Relaxed structures from a DFT study of these cases:
- an S vacancy with added NH near the interface of amorphous Al2O3 on monolayer MoS2
- an S vacancy near the interface of amorphous Al2O3 on monolayer MoS2

They can include metastable forms and reference structures, such as a clean host or a free molecule. Learned potentials proposed many of the starting structures, and made any amorphous part.

A periodic cell (Al60H9Mo16NO94S31, charge +2), relaxed in r2SCAN+rVV10:
211
Lattice="12.6898 0 0 0 10.9897 0 0 0 19.6064" pbc="T T T"
S 3.503 7.169 1.276
S 3.501 1.664 1.494
S 6.671 1.681 1.499
S 9.838 1.69 1.506
S 1.9 4.416 1.518
S 5.076 4.415 1.481
S 8.249 4.432 1.495
S 11.435 4.429 1.5
S 0.319 7.177 1.468
S 6.673 7.178 1.484
S 9.832 7.193 1.499
S 1.922 9.908 1.505
S 5.093 9.915 1.487
S 8.26 9.934 1.491
S 11.394 9.935 1.501
S 0.296 1.689 1.574
Mo 1.914 0.753 3.05
Mo 5.088 0.75 3.045
Mo 6.655 3.518 3.05
Mo 1.983 6.304 2.994
Mo 5.013 6.292 2.991
Mo 8.245 6.267 3.045
Mo 11.432 6.272 3.034
Mo 3.513 8.902 2.998
Mo 0.299 9.004 3.029
Mo 6.678 9.008 3.045
Mo 8.249 0.767 3.057
Mo 11.412 0.759 3.077
Mo 0.328 3.533 3.093
Mo 3.497 3.5 3.053
Mo 9.838 3.531 3.057
Mo 9.832 9.02 3.064
N 3.5 7.158 3.928
S 1.918 9.854 4.544
S 0.329 1.676 4.625
S 3.507 1.657 4.594
S 6.659 1.681 4.609
S 9.83 1.698 4.612
S 8.242 4.439 4.611
S 1.946 4.48 4.598
S 5.059 4.463 4.587
S 11.42 4.469 4.604
S 0.361 7.177 4.568
S 6.623 7.174 4.582
S 9.843 7.184 4.598
S 5.067 9.878 4.584
S 8.249 9.929 4.622
S 11.425 9.916 4.621
H 2.028 10.539 6.436
H 8.413 6.888 6.759
H 3.249 0.369 7.04
H 9.009 1.983 7.07
H 3.228 2.367 7.332
O 2.248 2.646 7.342
O 11.437 3.52 7.303
O 2.407 10.915 7.28
O 10.632 9.149 7.627
O 11.705 6.609 7.664
O 8.572 6.858 7.713
O 12.394 0.664 7.804
O 4.7 1.958 7.768
O 9.454 1.651 7.856
O 0.877 8.972 7.854
O 6.663 4.526 8.003
O 1.11 5.357 8.046
Al 11.226 2.041 8.139
O 3.891 4.752 8.093
Al 12.039 4.912 8.108
Al 10.275 7.564 8.188
Al 12.059 9.884 8.228
Al 1.276 1.429 8.271
Al 0.82 7.162 8.285
O 2.783 7.536 8.316
Al 5.277 3.557 8.406
O 4.538 9.882 8.442
Al 2.224 4.077 8.488
Al 7.169 6.04 8.613
O 5.662 7.119 8.576
Al 2.621 9.306 8.551
Al 5.235 0.592 8.751
Al 4.018 6.375 8.77
O 6.876 1.088 9.122
O 0.529 2.812 9.216
Al 8.591 1.419 9.424
Al 5.572 8.698 9.388
O 2.361 1.079 9.611
O 11.595 4.857 9.835
O 10.905 1.945 9.906
O 10.145 7.256 9.894
O 0.277 7.342 9.977
O 12.068 9.92 10
O 9.402 0.045 10.173
O 5.283 3.346 10.192
O 2.673 3.739 10.155
O 6.924 9.364 10.229
O 7.641 6.185 10.314
O 2.205 9.658 10.255
O 4.884 0.538 10.515
O 3.75 6.137 10.522
Al 1.643 2.382 10.667
O 8.053 2.58 10.659
Al 11.797 3.307 10.676
Al 11.249 0.295 10.817
Al 11.569 6.429 10.755
Al 6.251 1.917 10.907
O 4.683 8.553 10.895
Al 0.615 8.855 10.925
Al 3.149 0.158 10.969
Al 4.037 4.429 11.124
Al 8.268 10.107 11.101
Al 8.973 7.161 11.325
O 0.197 0.936 11.371
Al 3.472 7.523 11.656
O 0.52 3.255 11.829
Al 6.881 5.612 11.796
Al 5.652 9.948 11.773
O 9.206 8.848 11.864
O 7.077 0.193 11.991
O 10.588 3.547 12.028
O 2.644 1.665 12.115
Al 8.874 3.136 12.09
O 10.279 6.241 12.094
O 1.808 7.924 12.131
O 12.612 5.714 12.238
O 5.362 4.954 12.283
O 12.095 8.426 12.311
O 3.935 10.349 12.431
O 10.685 10.845 12.504
O 2.913 4.375 12.642
O 5.892 2.283 12.654
O 7.742 4.322 12.707
O 7.777 6.806 12.746
Al 0.778 1.544 12.917
Al 1.038 4.437 13.093
Al 10.98 4.958 13.098
Al 0.508 7.172 13.137
Al 10.602 9.129 13.053
O 8.852 1.807 13.217
O 6.236 9.025 13.201
O 4.058 7.112 13.334
Al 7.116 1.254 13.649
Al 3.249 2.704 13.622
Al 10.351 1.058 13.721
Al 6.124 3.827 13.71
O 1.446 0.034 13.791
Al 3.182 10.808 13.894
Al 3.419 5.587 14.041
O 12.035 1.556 14.087
O 1.514 2.853 14.126
Al 8.141 5.749 14.124
O 1.597 5.88 14.147
Al 4.954 8.379 14.191
O 12.22 4.358 14.303
O 9.677 4.828 14.319
O 4.372 3.889 14.497
O 9.503 8.657 14.489
O 3.776 1.289 14.665
O 12.14 7.161 14.663
O 6.915 2.627 14.846
O 6.587 5.266 14.828
Al 7.537 9.14 14.784
O 6.994 10.904 14.821
O 3.682 9.473 14.948
O 11.754 9.752 14.894
Al 0.284 10.969 15.1
O 9.821 0.438 15.232
Al 12.626 2.846 15.387
O 6.074 8.238 15.521
Al 0.1 5.657 15.666
O 8.497 6.588 15.741
O 3.677 5.864 15.843
Al 10.162 7.144 15.783
Al 9.954 4.364 16.044
Al 12.582 8.386 15.985
Al 10.072 9.81 16.045
O 10.846 2.834 16.23
O 0.541 1.308 16.259
Al 4.477 4.334 16.263
O 1.166 9.664 16.26
Al 4.129 1.441 16.417
O 11.055 5.691 16.409
O 0.72 4.128 16.476
Al 2.914 9.524 16.531
O 8.292 9.629 16.459
Al 7.072 2.767 16.611
Al 7.141 5.526 16.619
O 1.015 7.022 16.621
Al 7.116 0.029 16.666
Al 9.893 1.417 16.691
O 3.404 3.017 16.835
O 8.386 4.147 16.8
O 10.949 8.368 16.784
O 5.781 1.322 16.903
O 5.957 4.101 17.082
Al 2.678 6.62 17.138
O 3.062 0.202 17.219
O 8.207 1.451 17.167
Al 5.619 8.088 17.215
O 3.682 8.147 17.352
O 10.621 0.023 17.499
Al 2.01 3.825 17.614
Al 1.401 0.775 17.673
O 6.375 6.664 17.72
O 5.996 9.801 17.717
H 11.383 10.914 18.094
O 2.635 5.294 18.243
H 5.398 10.279 18.302
O 1.555 2.359 18.562
H 0.457 9.888 18.755
O 0.422 10.847 18.773
H 0.941 2.394 19.314

A periodic cell (Al60H9Mo16NO94S31, charge +2), relaxed in r2SCAN+rVV10:
211
Lattice="12.6898 0 0 0 10.9897 0 0 0 19.6064" pbc="T T T"
S 3.505 7.153 1.27
S 3.503 1.648 1.489
S 6.67 1.668 1.492
S 9.84 1.678 1.496
S 1.906 4.4 1.51
S 5.077 4.4 1.476
S 8.248 4.417 1.484
S 11.438 4.413 1.488
S 0.325 7.165 1.459
S 6.671 7.164 1.475
S 9.831 7.181 1.483
S 1.928 9.898 1.496
S 5.093 9.903 1.482
S 8.261 9.925 1.479
S 11.401 9.928 1.49
S 0.304 1.675 1.569
Mo 1.919 0.737 3.049
Mo 5.089 0.738 3.043
Mo 8.252 0.757 3.047
Mo 3.5 3.481 3.048
Mo 6.658 3.504 3.043
Mo 9.837 3.518 3.046
Mo 1.986 6.286 2.983
Mo 5.014 6.275 2.985
Mo 8.244 6.252 3.031
Mo 11.432 6.259 3.015
Mo 3.512 8.887 2.994
Mo 0.307 8.996 3.018
Mo 6.68 8.995 3.034
Mo 9.836 9.012 3.047
Mo 11.415 0.751 3.068
Mo 0.333 3.519 3.084
N 3.502 7.146 3.92
S 1.924 9.841 4.541
S 3.51 1.642 4.596
S 0.333 1.665 4.621
S 6.663 1.669 4.603
S 9.83 1.687 4.605
S 5.061 4.447 4.581
S 8.245 4.429 4.602
S 1.95 4.466 4.591
S 11.421 4.454 4.589
S 0.364 7.167 4.556
S 6.627 7.162 4.573
S 9.837 7.176 4.578
S 5.071 9.864 4.575
S 8.253 9.917 4.609
S 11.429 9.907 4.607
H 11.441 6.537 6.588
H 1.992 10.593 6.566
H 8.19 7.216 6.835
H 9.133 2.031 7.104
H 3.289 2.374 7.261
O 2.311 2.671 7.29
O 11.45 3.463 7.281
O 2.359 10.911 7.404
O 11.273 6.354 7.522
O 10.694 9.077 7.592
O 4.765 2.056 7.747
O 12.437 0.617 7.821
O 8.435 7.042 7.754
O 0.882 8.849 7.837
O 9.525 1.635 7.889
O 6.666 4.587 8.024
O 1.068 5.429 8.024
O 3.877 4.806 8.102
Al 12.054 4.802 8.146
Al 1.427 1.334 8.169
Al 11.331 2 8.177
Al 10.12 7.614 8.239
Al 12.118 9.834 8.209
Al 5.28 3.614 8.407
Al 1.147 7.19 8.442
O 2.909 7.612 8.378
O 4.605 9.909 8.446
Al 2.206 4.065 8.459
Al 2.692 9.451 8.483
O 5.691 7.163 8.615
Al 5.207 0.644 8.693
Al 7.155 6.085 8.662
Al 4.091 6.395 8.813
O 6.875 1.083 9.105
O 0.584 2.838 9.104
Al 8.578 1.404 9.404
Al 5.604 8.753 9.406
O 2.418 1.136 9.626
O 11.596 4.88 9.847
O 10.985 1.948 9.945
O 10.149 7.257 9.916
O 0.29 7.326 9.968
O 12.077 9.892 9.984
O 9.425 0.057 10.172
O 5.281 3.392 10.198
O 2.644 3.798 10.15
O 2.227 9.685 10.224
O 6.975 9.356 10.267
O 7.659 6.197 10.352
O 4.904 0.576 10.497
O 3.768 6.162 10.547
Al 1.634 2.399 10.62
O 8.059 2.577 10.646
Al 11.758 3.345 10.726
Al 11.293 0.288 10.81
Al 11.58 6.458 10.793
Al 6.237 1.935 10.882
O 4.718 8.578 10.915
Al 0.645 8.884 10.916
Al 3.176 0.195 10.964
Al 4.027 4.444 11.13
Al 8.306 10.126 11.131
O 0.257 0.894 11.36
Al 8.97 7.18 11.374
Al 3.499 7.558 11.666
O 0.506 3.248 11.811
Al 6.876 5.627 11.823
Al 5.685 9.955 11.794
O 9.238 8.86 11.898
O 7.102 0.188 12.019
O 10.56 3.579 12.048
O 2.654 1.695 12.12
Al 8.852 3.137 12.089
O 10.286 6.261 12.118
O 1.823 7.941 12.114
O 12.621 5.715 12.232
O 5.355 4.969 12.305
O 12.108 8.41 12.285
O 3.963 10.38 12.429
O 10.71 10.853 12.496
O 5.909 2.292 12.644
O 2.91 4.383 12.643
O 7.738 4.331 12.719
O 7.775 6.817 12.779
Al 0.807 1.538 12.899
Al 1.04 4.435 13.085
Al 10.969 4.978 13.126
Al 0.531 7.173 13.13
Al 10.65 9.142 13.092
O 8.858 1.814 13.221
O 6.247 9.027 13.228
O 4.06 7.13 13.344
Al 3.249 2.712 13.62
Al 10.361 1.064 13.71
Al 7.119 1.257 13.65
Al 6.121 3.828 13.715
O 1.464 0.038 13.79
Al 3.2 10.822 13.892
Al 3.427 5.593 14.037
O 12.046 1.56 14.067
O 1.511 2.863 14.12
O 1.604 5.886 14.136
Al 8.13 5.757 14.155
Al 4.958 8.385 14.211
O 12.219 4.365 14.299
O 9.669 4.848 14.342
O 4.37 3.893 14.499
O 9.509 8.648 14.511
O 12.154 7.16 14.648
O 3.782 1.302 14.671
O 6.912 2.63 14.849
O 6.577 5.267 14.846
Al 7.529 9.148 14.792
O 11.764 9.741 14.837
O 6.994 10.913 14.832
O 3.687 9.484 14.949
Al 0.286 10.968 15.08
O 9.835 0.435 15.223
Al 12.629 2.847 15.375
O 6.073 8.243 15.543
Al 0.099 5.661 15.663
O 3.678 5.87 15.841
O 8.482 6.594 15.773
Al 10.143 7.157 15.799
Al 12.587 8.383 15.966
Al 9.952 4.373 16.061
Al 10.062 9.814 16.05
O 0.532 1.306 16.247
O 10.844 2.84 16.221
O 1.159 9.666 16.243
Al 4.476 4.339 16.265
Al 4.127 1.447 16.424
O 11.054 5.706 16.411
O 0.718 4.13 16.469
Al 2.907 9.531 16.527
O 8.29 9.635 16.468
Al 7.07 2.769 16.616
Al 7.13 5.528 16.643
O 1.016 7.025 16.614
Al 7.111 0.034 16.676
Al 9.895 1.42 16.681
O 3.4 3.023 16.838
O 8.383 4.151 16.815
O 10.963 8.383 16.774
O 5.778 1.327 16.914
O 5.952 4.1 17.092
Al 2.677 6.624 17.136
O 3.052 0.208 17.215
O 8.211 1.454 17.161
Al 5.611 8.093 17.232
O 3.674 8.155 17.352
O 10.624 0.026 17.49
Al 2.004 3.83 17.613
Al 1.39 0.78 17.666
O 6.357 6.665 17.739
O 5.994 9.806 17.73
H 11.386 10.913 18.085
O 2.629 5.299 18.24
H 5.406 10.283 18.327
O 1.541 2.362 18.553
H 0.457 9.887 18.753
O 0.412 10.845 18.76
H 0.939 2.393 19.315

A periodic cell (Al60H9Mo16NO94S31, charge +2), relaxed in r2SCAN+rVV10:
211
Lattice="12.6898 0 0 0 10.9897 0 0 0 19.6064" pbc="T T T"
S 3.712 6.982 1.42
S 5.293 4.238 1.545
S 0.519 6.986 1.53
S 6.883 6.987 1.549
S 2.123 9.742 1.542
S 5.295 9.746 1.541
S 0.508 1.509 1.648
S 3.701 1.497 1.556
S 6.873 1.503 1.579
S 10.043 1.5 1.594
S 2.106 4.242 1.571
S 8.459 4.242 1.586
S 11.634 4.241 1.581
S 10.036 6.996 1.578
S 8.462 9.75 1.571
S 11.601 9.748 1.578
Mo 2.162 6.109 3.048
Mo 3.713 8.762 3.044
Mo 2.129 0.571 3.118
Mo 5.276 0.576 3.116
Mo 8.447 0.582 3.139
Mo 3.703 3.337 3.111
Mo 6.859 3.341 3.131
Mo 10.048 3.337 3.145
Mo 5.245 6.096 3.057
Mo 8.444 6.077 3.128
Mo 11.639 6.084 3.117
Mo 0.523 8.815 3.086
Mo 6.867 8.823 3.104
Mo 10.037 8.828 3.137
Mo 11.624 0.572 3.154
Mo 0.536 3.357 3.163
N 3.707 6.99 4.141
S 0.589 6.996 4.637
S 2.148 9.662 4.605
S 5.253 9.694 4.646
S 0.548 1.494 4.688
S 3.706 1.498 4.661
S 6.849 1.5 4.685
S 10.04 1.497 4.69
S 2.159 4.323 4.657
S 5.258 4.297 4.66
S 8.443 4.252 4.691
S 11.634 4.273 4.666
S 6.809 6.993 4.655
S 10.045 6.996 4.673
S 8.44 9.732 4.685
S 11.645 9.715 4.68
H 3.697 6.989 5.16
H 1.887 10.622 6.571
H 8.302 7.042 6.777
H 9.149 2.387 7.225
H 3.258 2.381 7.279
O 2.276 2.68 7.291
O 11.349 3.613 7.308
O 2.292 10.939 7.389
O 10.541 9.225 7.645
O 4.721 2.088 7.74
O 11.636 6.666 7.667
O 8.504 6.957 7.719
O 12.356 0.703 7.794
O 0.753 8.964 7.824
O 9.496 1.8 7.905
O 6.637 4.613 7.995
O 1.061 5.407 8.023
O 3.836 4.839 8.082
Al 11.991 4.986 8.111
Al 1.369 1.356 8.155
Al 11.347 2.144 8.232
Al 10.214 7.622 8.189
Al 12.007 9.949 8.198
Al 0.775 7.215 8.277
O 2.731 7.627 8.26
Al 5.237 3.66 8.386
Al 2.17 4.093 8.434
Al 2.545 9.434 8.45
O 4.537 9.939 8.425
Al 7.112 6.129 8.619
O 5.601 7.184 8.58
Al 5.155 0.664 8.68
Al 3.941 6.461 8.763
O 6.819 1.137 9.107
O 0.489 2.809 9.083
Al 8.527 1.487 9.385
Al 5.524 8.777 9.376
O 2.344 1.15 9.622
O 11.545 4.928 9.842
O 10.088 7.32 9.896
O 10.92 2.018 9.988
O 0.236 7.386 9.978
O 12.019 9.978 9.987
O 9.361 0.127 10.149
O 2.578 3.797 10.13
O 5.218 3.437 10.177
O 6.888 9.407 10.242
O 2.163 9.707 10.213
O 7.588 6.255 10.32
O 4.843 0.61 10.484
O 3.663 6.21 10.511
Al 1.545 2.414 10.604
O 7.995 2.643 10.639
Al 11.677 3.427 10.746
Al 11.203 0.355 10.81
Al 11.515 6.516 10.761
Al 3.118 0.215 10.943
Al 6.179 1.979 10.861
O 4.649 8.609 10.898
Al 0.586 8.911 10.898
Al 3.95 4.496 11.097
Al 8.229 10.183 11.081
Al 8.909 7.237 11.324
O 0.191 0.948 11.362
Al 3.416 7.599 11.642
O 0.439 3.288 11.801
Al 6.807 5.687 11.791
Al 5.62 10.001 11.756
O 9.158 8.922 11.858
O 7.037 0.241 11.993
O 2.583 1.725 12.116
Al 8.787 3.199 12.083
O 10.489 3.653 12.064
O 10.221 6.335 12.106
O 1.756 7.996 12.13
O 12.547 5.762 12.234
O 5.287 5.021 12.268
O 12.041 8.474 12.287
O 3.9 10.414 12.415
O 10.64 10.907 12.492
O 5.846 2.345 12.624
O 2.84 4.434 12.623
O 7.672 4.397 12.707
O 7.706 6.879 12.748
Al 0.757 1.579 12.91
Al 10.557 9.186 13.044
Al 0.972 4.483 13.078
Al 10.909 5.058 13.121
Al 0.456 7.228 13.124
O 8.796 1.871 13.211
O 6.186 9.081 13.206
O 3.996 7.174 13.325
Al 7.057 1.309 13.624
Al 3.188 2.762 13.597
Al 10.298 1.118 13.708
Al 6.056 3.886 13.689
O 1.401 0.081 13.797
Al 3.139 10.872 13.875
Al 3.354 5.645 14.023
O 11.988 1.606 14.068
O 1.451 2.912 14.113
Al 8.063 5.823 14.128
O 1.533 5.934 14.133
Al 4.891 8.436 14.185
O 12.153 4.413 14.299
O 9.608 4.927 14.336
O 4.306 3.948 14.476
O 9.441 8.713 14.479
O 12.075 7.206 14.648
O 3.723 1.353 14.652
O 6.846 2.683 14.828
O 6.512 5.326 14.825
Al 7.475 9.19 14.769
O 6.937 10.958 14.808
O 3.626 9.535 14.937
O 11.696 9.8 14.869
Al 0.227 0.027 15.093
O 9.767 0.491 15.217
Al 12.568 2.895 15.375
O 6.008 8.295 15.519
Al 0.037 5.706 15.66
O 8.413 6.665 15.748
O 3.606 5.915 15.834
Al 10.089 7.193 15.779
Al 9.892 4.42 16.047
Al 12.518 8.433 15.968
Al 10.014 9.861 16.023
O 10.78 2.887 16.213
Al 4.415 4.388 16.241
O 1.099 9.711 16.25
O 0.475 1.356 16.258
Al 4.062 1.501 16.404
O 10.991 5.747 16.413
O 8.231 9.694 16.445
O 0.658 4.176 16.468
Al 2.848 9.581 16.516
Al 7.008 2.825 16.595
Al 7.069 5.586 16.617
O 0.948 7.072 16.608
Al 7.048 0.089 16.654
Al 9.833 1.468 16.677
O 3.34 3.078 16.824
O 8.319 4.207 16.792
O 10.886 8.422 16.768
O 5.717 1.382 16.889
O 8.146 1.509 17.148
O 5.891 4.158 17.071
Al 2.61 6.671 17.131
O 2.998 0.258 17.2
Al 5.544 8.149 17.209
O 3.612 8.203 17.343
O 10.571 0.074 17.479
Al 1.945 3.879 17.613
Al 1.337 0.822 17.673
O 6.302 6.726 17.718
O 5.93 9.863 17.704
H 11.306 10.949 18.101
O 2.553 5.354 18.247
H 5.341 10.344 18.295
O 1.497 2.406 18.559
H 0.437 9.909 18.747
O 0.41 10.867 18.793
H 0.969 2.427 19.371

A periodic cell (Al60H9Mo16NO94S31, charge -2), relaxed in r2SCAN+rVV10:
211
Lattice="12.6898 0 0 0 10.9897 0 0 0 19.6064" pbc="T T T"
S 3.739 7.184 1.392
S 3.723 1.698 1.538
S 2.124 4.441 1.526
S 5.329 4.442 1.507
S 11.659 4.46 1.541
S 0.534 7.205 1.507
S 6.907 7.196 1.536
S 2.154 9.947 1.514
S 5.327 9.945 1.515
S 8.494 9.954 1.539
S 0.53 1.716 1.643
S 6.899 1.707 1.559
S 10.061 1.71 1.577
S 8.483 4.447 1.564
S 10.051 7.204 1.557
S 11.614 9.944 1.581
Mo 2.181 6.312 3.012
Mo 5.262 6.278 3.031
Mo 3.728 8.962 3.015
Mo 2.148 0.751 3.099
Mo 5.304 0.772 3.089
Mo 8.463 0.766 3.114
Mo 11.637 0.776 3.136
Mo 6.869 3.547 3.106
Mo 0.542 3.584 3.125
Mo 3.746 3.561 3.073
Mo 10.094 3.568 3.116
Mo 8.471 6.28 3.107
Mo 11.653 6.283 3.086
Mo 0.571 9.031 3.074
Mo 6.919 9.041 3.086
Mo 10.036 9.026 3.124
N 3.727 7.189 4.105
S 3.727 1.709 4.624
S 2.18 4.527 4.623
S 5.283 4.499 4.639
S 0.612 7.194 4.615
S 6.832 7.195 4.631
S 2.187 9.869 4.6
S 5.278 9.892 4.615
S 0.568 1.71 4.66
S 6.875 1.703 4.659
S 10.057 1.718 4.66
S 8.472 4.451 4.663
S 11.669 4.503 4.654
S 10.068 7.192 4.659
S 8.467 9.941 4.683
S 11.67 9.918 4.661
H 3.712 7.19 5.122
H 2.041 10.729 6.562
H 8.331 6.963 6.76
H 8.825 1.563 6.925
H 3.157 2.316 7.295
O 11.345 3.496 7.322
O 2.203 2.646 7.378
O 2.208 10.938 7.499
O 11.633 6.535 7.742
O 8.507 6.898 7.714
O 10.515 9.134 7.733
O 12.262 0.652 7.834
O 9.3 1.541 7.761
O 4.697 2.075 7.813
O 0.706 8.89 7.897
Al 11.053 1.977 8.014
O 6.663 4.575 8.035
O 3.889 4.845 8.055
O 1.061 5.34 8.067
Al 1.241 1.355 8.249
Al 11.998 4.824 8.165
Al 10.213 7.519 8.197
Al 11.963 9.885 8.237
Al 0.707 7.128 8.288
O 2.722 7.596 8.294
Al 5.265 3.635 8.397
Al 2.259 4.116 8.394
O 4.547 9.933 8.415
Al 2.453 9.39 8.456
Al 7.122 6.1 8.61
O 5.619 7.171 8.574
Al 5.164 0.639 8.686
Al 3.965 6.458 8.752
O 6.822 1.106 9.158
O 0.461 2.769 9.259
Al 5.511 8.766 9.348
Al 8.57 1.443 9.412
O 2.256 1.123 9.703
O 10.649 1.944 9.777
O 11.562 4.739 9.899
O 10.092 7.178 9.909
O 0.205 7.292 10.016
O 12.008 9.95 10.045
O 2.684 3.831 10.086
O 9.294 0.01 10.184
O 5.276 3.449 10.209
O 2.121 9.663 10.236
O 7.568 6.213 10.329
O 6.859 9.363 10.257
O 4.82 0.59 10.494
O 3.718 6.195 10.512
Al 1.677 2.523 10.627
O 8.002 2.587 10.664
Al 11.794 3.076 10.659
Al 11.514 6.321 10.746
Al 11.048 0.277 10.789
Al 3.095 0.169 10.932
Al 6.193 1.951 10.864
O 4.614 8.611 10.858
Al 0.535 8.832 10.907
Al 4.016 4.492 11.11
Al 8.186 10.086 11.133
Al 8.931 7.127 11.326
O 12.463 1.204 11.393
Al 3.401 7.595 11.612
Al 5.589 9.968 11.744
O 0.552 3.328 11.828
Al 6.822 5.619 11.806
O 9.153 8.816 11.856
O 7.015 0.192 12.014
O 2.547 1.693 12.117
Al 8.831 3.135 12.085
O 10.572 3.453 12.054
O 10.212 6.168 12.1
O 1.741 7.945 12.127
O 5.293 5.004 12.338
O 12.553 5.725 12.28
O 12.041 8.447 12.351
O 3.867 10.369 12.4
O 10.548 10.828 12.522
O 5.823 2.306 12.637
O 2.886 4.384 12.615
O 7.689 4.322 12.688
O 7.737 6.801 12.757
Al 0.674 1.632 12.869
Al 1.016 4.475 13.11
Al 10.945 4.894 13.09
Al 0.459 7.188 13.149
Al 10.532 9.123 13.059
O 8.775 1.815 13.221
O 6.182 9.036 13.177
O 4.009 7.168 13.264
Al 7.042 1.263 13.632
Al 3.184 2.728 13.635
O 1.338 0.062 13.687
Al 10.284 1.078 13.717
Al 6.03 3.833 13.745
Al 3.081 10.822 13.844
Al 3.451 5.604 13.978
O 11.966 1.579 14.102
O 1.454 2.88 14.144
Al 8.111 5.714 14.106
O 1.595 5.895 14.14
Al 4.899 8.397 14.168
O 12.182 4.369 14.334
O 9.629 4.765 14.314
O 4.275 3.914 14.547
O 9.442 8.64 14.487
O 3.706 1.279 14.626
O 12.127 7.17 14.692
O 6.835 2.621 14.837
O 6.553 5.265 14.797
Al 7.479 9.157 14.769
O 6.933 10.912 14.814
O 3.641 9.507 14.905
O 11.664 9.778 14.912
Al 0.236 10.964 15.055
O 9.75 0.467 15.234
Al 12.569 2.839 15.407
O 6.019 8.276 15.506
Al 0.03 5.654 15.694
O 3.748 6.028 15.71
O 8.451 6.553 15.729
Al 10.086 7.157 15.802
Al 12.534 8.391 16.007
Al 10.031 9.833 16.041
Al 9.87 4.362 16.057
O 1.164 9.607 16.063
O 0.505 1.285 16.245
O 10.782 2.841 16.26
Al 4.07 1.419 16.377
Al 4.25 4.435 16.441
O 10.979 5.694 16.403
O 8.245 9.635 16.435
O 0.644 4.127 16.524
Al 2.871 9.544 16.493
Al 6.963 2.759 16.606
Al 7.036 5.499 16.584
Al 7.055 0.027 16.667
Al 9.826 1.418 16.714
O 0.972 6.984 16.665
O 3.285 2.934 16.78
O 8.288 4.131 16.784
O 10.891 8.37 16.782
O 5.715 1.311 16.875
O 5.835 4.098 17.031
Al 2.688 6.66 17.008
O 2.992 0.197 17.176
O 8.132 1.454 17.158
Al 5.564 8.097 17.201
O 3.635 8.176 17.316
O 10.565 0.013 17.484
Al 1.951 3.753 17.618
Al 1.354 0.783 17.689
O 6.284 6.648 17.66
O 5.951 9.791 17.714
O 2.936 5.162 17.88
H 11.331 10.836 18.069
H 5.577 10.155 18.529
O 0.348 10.671 18.527
O 1.486 2.34 18.582
H 0.524 10.275 19.384
H 1.058 2.304 19.476
